Computed values

We ran r²SCAN on an O atom (bonded to 2 In, 1 Ga and 1 Zn; 2.65 Å from the defect) at an O vacancy (charge +2; the missing O was bonded to 3 In; nearest metals In at 2.1 Å, In at 2.4 Å, In at 2.5 Å, Ga at 3.1 Å and Zn at 3.5 Å) in a-In–Ga–Zn–O with cation ratio In:Ga:Zn = 5:1:3 (remark: not checked against measurements; a learned potential made the glass; without the cell's charged background, about 0.2 eV higher per unit of positive charge; with the core hole its sign may differ) and found that its O 1s binding energy shift in the initial-state approximation, relative to the O mean in the pristine film is 0.06 eV and its defect-induced initial-state shift in the O 1s binding energy of the same atom is 0.11 eV.
When an O atom (bonded to 1 Ga and 2 Zn; to 1 Ga and 3 Zn without the defect; 1.57 Å from the defect) at interstitial H (charge +1; as a hydroxyl; nearest metals Zn at 2.3 Å, Zn at 2.4 Å, Zn at 2.4 Å, In at 2.5 Å and Zn at 2.6 Å) in a-In–Ga–Zn–O with cation ratio In:Ga:Zn = 1:1:4 is calculated with r²SCAN (remark: not checked against measurements; a learned potential made the glass; includes a lasting rearrangement of the glass; without the cell's charged background, about 0.2 eV higher per unit of positive charge; with the core hole its sign may differ), the O 1s binding energy shift in the initial-state approximation, relative to the O mean in the pristine film is 0.02 eV and the defect-induced initial-state shift in the O 1s binding energy of the same atom is 0.25 eV.
We ran r²SCAN on an O atom (bonded to 2 In and 2 Zn; 2.51 Å from the defect) at an O vacancy holding two H (charge +2; as one H on metal and a hydroxyl; the missing O was bonded to 2 In and 2 Zn; nearest metals In at 1.9 Å, In at 2.1 Å, Zn at 2.4 Å, Zn at 3.1 Å and Ga at 3.6 Å) in amorphous InGaZnO4 of low density (5.53 g/cm³) (remark: not checked against measurements; a learned potential made the glass; without the cell's charged background, about 0.2 eV higher per unit of positive charge; with the core hole its sign may differ) and found that its O 1s binding energy shift in the initial-state approximation, relative to the O mean in the pristine film is 0.38 eV and its defect-induced initial-state shift in the O 1s binding energy of the same atom is 0.48 eV.
We ran r²SCAN on an O atom (bonded to 4 In; 2.29 Å from the defect) at an O vacancy (charge +2; the missing O was bonded to 3 In and 1 Zn; nearest metals Zn at 1.9 Å, In at 2.3 Å, In at 2.4 Å, In at 2.6 Å and In at 3.4 Å) in amorphous In-Ga-Zn oxide (In:Ga:Zn = 3:1:2) (remark: not checked against measurements; a learned potential made the glass; includes a lasting rearrangement of the glass; without the cell's charged background, about 0.2 eV higher per unit of positive charge; with the core hole its sign may differ) and found that its O 1s binding energy shift in the initial-state approximation, relative to the O mean in the pristine film is 0.43 eV and its defect-induced initial-state shift in the O 1s binding energy of the same atom is 0.14 eV.
We ran r²SCAN on an O atom (bonded to 3 Ga; 3.22 Å from the defect) at an O vacancy holding one H (charge -1; as H on metal; the missing O was bonded to 3 Ga; nearest metals Ga at 1.6 Å, Ga at 1.6 Å, Ga at 2.1 Å, Ga at 3.3 Å and Ga at 3.4 Å) in amorphous Ga2O3 (remark: not checked against measurements; a learned potential made the glass; metals trap two of the electrons, and in HSE06 such forms are almost never as stable as charge +1; without the cell's charged background, about 0.2 eV higher per unit of positive charge; with the core hole its sign may differ) and found that its O 1s binding energy shift in the initial-state approximation, relative to the O mean in the pristine film is -0.14 eV and its defect-induced initial-state shift in the O 1s binding energy of the same atom is -0.40 eV.
When an O atom (bonded to 2 In and 1 Ga; 3.27 Å from the defect) at an O vacancy (charge 0; the missing O was bonded to 1 In and 2 Ga; nearest metals Ga at 1.6 Å, Ga at 1.8 Å, In at 2.2 Å, Ga at 3.2 Å and Ga at 3.5 Å) in amorphous ternary oxide containing indium and gallium in a mole ratio of 1 to 2 is calculated with r²SCAN (remark: not checked against measurements; a learned potential made the glass; with the core hole its sign may differ), the O 1s binding energy shift in the initial-state approximation, relative to the O mean in the pristine film is 0.19 eV and the defect-induced initial-state shift in the O 1s binding energy of the same atom is 0.06 eV.
We ran r²SCAN on an O atom (of a hydroxyl; neighbours Ga at 1.99 Å (which has 5 O), Ga at 2.02 Å (4 O), In at 2.43 Å (5 O); H at 0.971 Å; 0.97 Å from the defect) at an O vacancy holding two H (charge +2; as one H on metal and a hydroxyl; the missing O was bonded to 2 In, 1 Ga and 1 Zn; nearest metals Ga at 1.7 Å, In at 2.2 Å, Zn at 2.6 Å, In at 2.7 Å and Ga at 3.7 Å) in a-In–Ga–Zn–O with cation ratio In:Ga:Zn = 1:3:2 (remark: not checked against measurements; a learned potential made the glass; without the cell's charged background, about 0.2 eV higher per unit of positive charge; with the core hole its sign may differ) and found that its O 1s binding energy shift in the initial-state approximation, relative to the O mean in the pristine film is 1.60 eV and its defect-induced initial-state shift in the O 1s binding energy of the same atom is 1.94 eV.
When an O atom (bonded to 2 In and 1 Ga; 2.67 Å from the defect) at interstitial H (charge +1; as a hydroxyl; nearest metals In at 2.6 Å, In at 2.7 Å, Zn at 2.7 Å, Zn at 2.8 Å and Zn at 3.0 Å) in a-In–Ga–Zn–O with cation ratio In:Ga:Zn = 2:1:2 is calculated with r²SCAN (remark: not checked against measurements; a learned potential made the glass; without the cell's charged background, about 0.2 eV higher per unit of positive charge; with the core hole its sign may differ), the O 1s binding energy shift in the initial-state approximation, relative to the O mean in the pristine film is -0.46 eV and the defect-induced initial-state shift in the O 1s binding energy of the same atom is 0.05 eV.
When an O atom (bonded to 1 In, 1 Ga and 2 Zn; 2.80 Å from the defect) at an O vacancy holding one H (charge -1; as H on metal; the missing O was bonded to 2 Ga and 1 Zn; nearest metals Ga at 1.6 Å, Zn at 2.0 Å, In at 3.0 Å, Zn at 3.2 Å and Zn at 3.4 Å) in a-In–Ga–Zn–O with cation ratio In:Ga:Zn = 1:1:2 is calculated with r²SCAN (remark: not checked against measurements; a learned potential made the glass; it may ionize in a larger cell; metals trap two of the electrons, and in HSE06 such forms are almost never as stable as charge +1; includes a lasting rearrangement of the glass; without the cell's charged background, about 0.2 eV higher per unit of positive charge; with the core hole its sign may differ), the O 1s binding energy shift in the initial-state approximation, relative to the O mean in the pristine film is 0.17 eV and the defect-induced initial-state shift in the O 1s binding energy of the same atom is -0.09 eV.
We ran r²SCAN on an O atom (bonded to 3 In; 3.86 Å from the defect) at an O vacancy (charge 0; the missing O was bonded to 3 In; nearest metals In at 1.9 Å, In at 2.4 Å, In at 3.1 Å, In at 3.7 Å and In at 3.8 Å) in amorphous In2O3 (remark: not checked against measurements; a learned potential made the glass; the structure isn't a minimum in HSE06; it may ionize in a larger cell; includes a lasting rearrangement of the glass; with the core hole its sign may differ) and found that its O 1s binding energy shift in the initial-state approximation, relative to the O mean in the pristine film is -0.33 eV and its defect-induced initial-state shift in the O 1s binding energy of the same atom is -0.31 eV.
When an O atom (bonded to 2 In and 1 Ga; 3.95 Å from the defect) at an O vacancy holding one H (charge +1; as H on metal; the missing O was bonded to 4 In; nearest metals In at 2.2 Å, In at 2.3 Å, In at 2.4 Å, In at 2.5 Å and In at 3.7 Å) in amorphous In-Ga oxide (In:Ga = 1:1) is calculated with r²SCAN (remark: not checked against measurements; a learned potential made the glass; without the cell's charged background, about 0.2 eV higher per unit of positive charge; with the core hole its sign may differ), the O 1s binding energy shift in the initial-state approximation, relative to the O mean in the pristine film is -0.30 eV and the defect-induced initial-state shift in the O 1s binding energy of the same atom is -0.01 eV.
We ran r²SCAN on an O atom (neighbours Zn at 1.84 Å (which has 3 O), Zn at 1.92 Å (4 O), Zn at 2.01 Å (4 O), Zn at 2.12 Å (5 O); 2.83 Å from the defect) at an O vacancy (charge +2; the missing O was bonded to 2 In and 1 Zn; nearest metals In at 2.3 Å, Zn at 2.3 Å, In at 2.7 Å, Zn at 2.8 Å and Zn at 2.9 Å) in amorphous ternary oxide containing indium and zinc in a mole ratio of 1 to 3 (remark: not checked against measurements; a learned potential made the glass; without the cell's charged background, about 0.2 eV higher per unit of positive charge; with the core hole its sign may differ) and found that its O 1s binding energy shift in the initial-state approximation, relative to the O mean in the pristine film is 0.11 eV and its defect-induced initial-state shift in the O 1s binding energy of the same atom is 0.53 eV.
We ran r²SCAN on an O atom (bonded to 2 In and 1 Ga; 2.91 Å from the defect) at an O vacancy holding two H (charge +2; as one H on metal and a hydroxyl; the missing O was bonded to 3 In; nearest metals In at 2.0 Å, In at 2.2 Å, In at 2.2 Å, Ga at 3.0 Å and Zn at 3.1 Å) in a-In–Ga–Zn–O with cation ratio In:Ga:Zn = 4:2:3 (remark: not checked against measurements; a learned potential made the glass; without the cell's charged background, about 0.2 eV higher per unit of positive charge; with the core hole its sign may differ) and found that its O 1s binding energy shift in the initial-state approximation, relative to the O mean in the pristine film is -0.17 eV and its defect-induced initial-state shift in the O 1s binding energy of the same atom is 0.23 eV.
We ran r²SCAN on an O atom (bonded to 2 In and 1 Ga; to 3 In and 1 Ga without the defect; 2.65 Å from the defect) at an O vacancy (charge +2; the missing O was bonded to 3 In and 1 Ga; nearest metals Ga at 2.1 Å, In at 2.3 Å, In at 2.4 Å, In at 2.8 Å and Zn at 2.9 Å) in amorphous In-Ga-Zn oxide (In:Ga:Zn = 3:2:1) (remark: not checked against measurements; a learned potential made the glass; includes a lasting rearrangement of the glass; without the cell's charged background, about 0.2 eV higher per unit of positive charge; with the core hole its sign may differ) and found that its O 1s binding energy shift in the initial-state approximation, relative to the O mean in the pristine film is 0.08 eV and its defect-induced initial-state shift in the O 1s binding energy of the same atom is -0.23 eV.
When an O atom (bonded to 2 In and 1 Ga; 3.81 Å from the defect) (the higher in shift of 2 such) at an O vacancy holding two H (charge 0; as two H on metals; the missing O was bonded to 3 In; nearest metals In at 2.1 Å, In at 2.1 Å, In at 2.1 Å, Ga at 3.2 Å and Zn at 3.7 Å) in amorphous In-Ga-Zn oxide (In:Ga:Zn = 1:2:1) is calculated with r²SCAN (remark: not checked against measurements; a learned potential made the glass; with the core hole its sign may differ), the O 1s binding energy shift in the initial-state approximation, relative to the O mean in the pristine film is -0.15 eV and the defect-induced initial-state shift in the O 1s binding energy of the same atom is 0.12 eV.
We ran r²SCAN on an O atom (bonded to 1 Ga and 2 Zn; 3.15 Å from the defect) at interstitial H (charge -1; as a hydroxyl; nearest metals Ga at 2.3 Å, Ga at 2.5 Å, Ga at 2.6 Å, Zn at 3.1 Å and Zn at 3.1 Å) in amorphous Ga-Zn oxide (Ga:Zn = 1:2) (remark: not checked against measurements; a learned potential made the glass; metals trap two of the electrons, and in HSE06 such forms are almost never as stable as charge +1; without the cell's charged background, about 0.2 eV higher per unit of positive charge; with the core hole its sign may differ) and found that its O 1s binding energy shift in the initial-state approximation, relative to the O mean in the pristine film is -0.34 eV and its defect-induced initial-state shift in the O 1s binding energy of the same atom is -0.34 eV.